First-principles data

Crystal	Space group	Method	Result
La₂CaSrSe₄	P2/m	r2SCAN+rVV10	ε_2^inter(0.5 eV) 1.8; ε_2^inter(0.75 eV) 7.9; ε_2^inter(1 eV) 3.1; ε_2^inter(1.25 eV) 1.4; ε_2^inter(1.5 eV) 1.2; ε_2^inter(2 eV) 2.0
Hf6NbAl5	Cmmm	r²SCAN	ε_2^inter(0.5 eV) 73; ε_2^inter(0.75 eV) 49; ε_2^inter(1 eV) 43; ε_2^inter(1.25 eV) 38; ε_2^inter(1.5 eV) 28; ε_2^inter(2 eV) 24
AlGa₂Mg₈	Immm	r²SCAN	ε_2^inter(3 eV) 9.0; ε_2^inter(5 eV) 1.4
Au₂Ag₅Pd₅	C2/m	r²SCAN	ε_2^inter(3 eV) 10; ε_2^inter(5 eV) 4.6